First-principles data

PBEsol run on NaTi2CAs in P4mm, #99, uniaxial strain ∥ [100]: -2.4% finished: lattice constant c = 5.887 Å, density = 3.610 g/cm³, mean distance to the nearest neighbour = 2.244 Å, shortest distance from C to its first shell of neighbours = 2.048 Å, longest distance from C to its first shell of neighbours = 2.094 Å, mean transverse strain = 0.918 %
MEAM (force field) run on Zr2Ag in I4/mmm, -1% uniaxial strain along [100] finished: energy relative to the unstrained cell = 0.356 meV/atom, uniaxial stress, positive in tension = -0.545 GPa
PET-OMat-S (machine-learned potential) run on Pb2HgTe3 in Immm, #71 finished: lowest optical phonon at the zone centre (negative if imaginary) = -33.95 cm⁻¹
HSE06 run on H4NiO2BrCl in Cm, #8 finished: calculated band gap = 3.74 eV
PBE run on Sc2Hf2Al3 in P6/mmm (remark: doubtful: it includes the strain energy of another functional's geometry) finished: formation energy = -0.35 eV/atom
rSCAN run on Heusler Ni2MnSn in Fm-3m, #225, ε_biax = -0.8% in the (111) plane finished: density of states within about 0.2 eV of the Fermi level = 0.498 states/eV per atom, mean Fermi velocity = 5.703 10⁵ m/s, spin polarisation near the Fermi level = -22.76 %, largest spin moment on one atom = 3.814 μB
HSE06@PBE run on AlIn2GaAs4 in P-42m, #111, +1.6% [001] uniaxial strain, lateral dimensions fixed finished: calculated smallest direct gap = 0.835 eV
PET-OMat-S (machine-learned potential) run on ScGaY2N4 in P-42m, #111 finished: bulk modulus = 122 GPa
PBEsol run on thortveitite-type In2Si2O7, ε_biax = +2% in the (001) plane finished: energy relative to the unstrained cell = 5.765 meV/atom, mean in-plane stress, positive in tension = 3.934 GPa
PBEsol run on ilmenite-type MgSnO3 finished: elastic constant C33 = 227.0 GPa, elastic constant C44 = 70.84 GPa
PBE run on CsCl-type NiTi finished: lattice constant a = 3.009 Å, density = 6.492 g/cm³, mean distance to the nearest neighbour = 2.606 Å, shortest distance from Ni to another atom = 2.606 Å; vs lab value: a = 3.015 Å (B2, 298 K), density = 6.5 g/cm³ (β)
optB88-vdW run on wurtzite AlSb, ε_biax = +1.5% in the (0001) plane finished: mean electron effective mass = 0.15 m_e; vs lab value: unstrained AlSb (F-43m): electron mass = 0.3 m_e (approximate)
LDA run on Cu2PI in P-6m2, #187 finished: formation energy = 0.17 eV/atom
optB88-vdW run on C in R-3m, #166, R-3m (form 2) before relaxation finished: energy relative to the diamond structure = 36.80 meV/atom
PBEsol run on Ru3PtPdNi in Pmm2, +2% biaxial strain in the (001) plane finished: density of states within about 0.2 eV of the Fermi level = 1.588 states/eV per atom
PET-OMAD-S (machine-learned potential) run on HfZrSiGe in Pmm2 (remark: without LO-TO splitting) finished: highest zone-center phonon frequency = 340 cm-1